First-principles data

When Th2Sc (space group Immm) is calculated with r2SCAN, the net magnetization is 0.0 Bohr magnetons per atom.
We ran r2SCAN on ZnSiO2 (space group P-6m2) and found that its net magnetization is 0.0 Bohr magnetons per atom.
When HfFe3Ag2As4 (space group R-3m) is calculated with r²SCAN+rVV10 (remark: the magnetic order is undecided), the net magnetization is 0.6 Bohr magnetons per atom.
When SrCoMnN2 (space group P2/c) is calculated with r2SCAN, the net magnetization is 0.0 Bohr magnetons per atom.
When Sr3MnO5 (space group P4/nmm) is calculated with r²SCAN+U, the net magnetization is 0.0 Bohr magnetons per atom.
When ZnBeS2 (space group Pmn2_1) is calculated with r²SCAN+rVV10, the net magnetization is 0.0 Bohr magnetons per atom.
When ZrSn2O6 (space group P2_1/c) is calculated with r²SCAN+rVV10, the net magnetization is 0.0 Bohr magnetons per atom.
When Mg2VO3 (space group P2_1/m) is calculated with r²SCAN+U, the net magnetization is 0.0 Bohr magnetons per atom.
We ran r2SCAN on Pd5C3Bi (space group C2) and found that its net magnetization is 0.0 Bohr magnetons per atom.
We ran HSE06 on high quartz (silica) and found that its net magnetization is 0.0 Bohr magnetons per atom.
We ran r²SCAN+U on Ni3Pa2O8 (space group C2/m) and found that its net magnetization is 0.0 Bohr magnetons per atom.
When MnFe3Rh4O12 (space group P-6m2) is calculated with r²SCAN+U, the net magnetization is 0.0 Bohr magnetons per atom.
We ran r2SCAN on BeO (space group Fm-3m) and found that its net magnetization is 0.0 Bohr magnetons per atom.
When Sr2Ga2Te5 (space group Pna2_1) is calculated with r2SCAN, the net magnetization is 0.0 Bohr magnetons per atom.
When Rh(BF4)F2 (space group P-1) is calculated with r2SCAN, the net magnetization is 0.0 Bohr magnetons per atom.
We ran r2SCAN on Ba2CaRuSb3 (space group P-1) and found that its net magnetization is 0.0 Bohr magnetons per atom.
When KFeO2 (potassium ferrite) (space group Pbca) is calculated with r²SCAN+U, the net magnetization is 0.0 Bohr magnetons per atom.
When TiSi2O5 (space group P-1) is calculated with r²SCAN+U (remark: the magnetic order is undecided), the net magnetization is 0.1 Bohr magnetons per atom.
We ran r²SCAN+U on Ti2Si2O7 (space group Fdd2) and found that its net magnetization is 0.0 Bohr magnetons per atom.
When Ag3RuCl6 (space group P-1) is calculated with r²SCAN+rVV10 (remark: the magnetic order is undecided), the net magnetization is 0.0 Bohr magnetons per atom.
We ran r2SCAN on Ta4Si3 (space group P4/mbm) and found that its net magnetization is 0.0 Bohr magnetons per atom.
When Nb3MnC (space group Cmcm) is calculated with PBEsol, the net magnetization is 0.0 Bohr magnetons per atom.
We ran r2SCAN on NbN (niobium nitride) (space group Fm-3m) and found that its net magnetization is 0.0 Bohr magnetons per atom.
We ran r²SCAN+rVV10 on ScGaSb2 (space group Pmn2_1) and found that its net magnetization is 0.0 Bohr magnetons per atom.
When Pb3CdZn2O6(OH)6 (space group P2_1/c) is calculated with r²SCAN+rVV10, the net magnetization is 0.0 Bohr magnetons per atom.
When Ba3SrCu2Se4 (space group P21/m) is calculated with r2SCAN, the net magnetization is 0.0 Bohr magnetons per atom.
When Li2Si2O5·10H2O (space group C2) is calculated with r2SCAN, the net magnetization is 0.0 Bohr magnetons per atom.
When Mn3InAl5 (space group P4/nmm) is calculated with r2SCAN, the net magnetization is 0.0 Bohr magnetons per atom.
When Ta4B3 (space group Cmcm) is calculated with r2SCAN, the net magnetization is 0.0 Bohr magnetons per atom.
We ran r2SCAN on HfAl3Si (space group Immm) and found that its net magnetization is 0.0 Bohr magnetons per atom.
We ran r²SCAN+U on MnInO2(BO3) (space group P2_1/c) (remark: the magnetic order is undecided) and found that its net magnetization is 0.4 Bohr magnetons per atom.
When Ni2In4O9 (space group Cmcm) is calculated with r²SCAN+U, the net magnetization is 0.0 Bohr magnetons per atom.